With DD-PBE0 on HSE06 geometries, we obtain for the (Ca_Ga–Mg_Ga) defect complex in hexagonal GaN (charge -1, spin 1/2, about Cs symmetry, nucleus: Ga with 4 N at 1.94 to 1.95 Å, 3.35 Å from the atom with the most spin) a ⁶⁹Ga nuclear quadrupole coupling eQV_zz/h of 3.98 MHz and a N↑ − N↓ in the atom's Voronoi cell of -0.002 electrons.